Simulation summary

ordered CsSrP0.5As0.5 [P4mm] by HSE06 => calculated largest Eg near the Fermi energy 1.733 eV, calculated occupied-unoccupied gap 1.733 eV